DFT-PBE predicts that ordered Hf0.5Ti0.5Si (P2_1/m, no. 11) has a cell length a of 5.143 angstrom, a unit-cell parameter b of 3.711 angstrom and a c lattice constant of 6.754 angstrom.
LAK predicts that the point defect Bi_Te in tellurium (Te) (P3_121, no. 152) (1 in 27) (remark: doubtful: it includes the strain energy of another functional's geometry) has a substitution energy of 0.32 eV.
DFT-PBEsol gives Mn substituting for Ti in ThTi2O6 (C2/c) (1 in 8) a substitution energy of 4.19 eV.
DFT-PBEsol gives the point defect As_P in indium triphosphide (InP3) (R-3m, no. 166) (16.7% As) (remark: doubtful) a density of states within about 0.4 eV of the Fermi energy of 0.155 states/eV per atom.